Computed values

We ran rev-vdW-DF2 on Br adatom on Mo(321) precovered with 6.3 Br atoms per nm² (1.11 nm² cell) and found that its smallest bond length between Br of the adsorbate and Mo of the surface is 2.58 Å.